Simulation summary

1. Be2LaPt3 [No. 191]: DFT (PBE) theoretical bandgap energy 0.0 eV